* HgTiO3 (R-3), O vacancy: the study of a defect in HSE06 (on r2SCAN's structures) donor level below the CBM (HSE06) 1.01 eV, HSE06 energy separation between the deepest anion vacancy level and the nearer band edge 1.01 eV
* Al$_{14}$Si$_3$N$_{18}$ (#156), nitrogen monovacancy: the study of a defect in HSE06 (on r2SCAN's structures) donor level below the CBM (HSE06) 1.55 eV, acceptor transition level of the defect above the valence band maximum (HSE06) 3.43 eV, HSE06 energy separation between the deepest anion vacancy level and the nearer band edge 1.55 eV
* ZnBe3Te4 (Pmn21), interstitial H: the study of a defect in HSE06 (with r2SCAN's lattice and size correction) donor level below the CBM (HSE06) 1.84 eV, acceptor transition level of the defect above the valence band maximum (HSE06) 0.73 eV, HSE06 trap depth of the deepest defect level, relative to the nearest band edge 0.73 eV, HSE06 formation energy of H_i⁺ at the VBM (H$_2$ gas reference) 1.45 eV
* ZnBeTe$_2$ (#33), hydrogen interstitial: the study of a defect in HSE06 (with r2SCAN's lattice and size correction) donor level below the CBM (HSE06) 1.86 eV, acceptor transition level of the defect above the valence band maximum (HSE06) 0.90 eV, HSE06 trap depth of the deepest defect level, relative to the nearest band edge 0.90 eV, HSE06 formation energy of H_i⁺ at the VBM (H$_2$ gas reference) 1.34 eV